Calculated properties

FeCoPtMn5 (Pmm2) was studied in PET-OMat-S (machine-learned potential), where its volume per atom equals 11.9 Å3/atom.
ZnIrSr₂ (P2₁/m) was studied in r²SCAN, where its heat of formation equals -0.33 eV/atom.
Hf₂Si (dihafnium silicide) (P6̄2m) was studied in BEEF-vdW, where its bulk modulus B equals 143 GPa.
Within PET-MAD-S 1.6 (machine-learned potential), Sc6P4SeS (C2) is found to have a bulk modulus B of 89 GPa.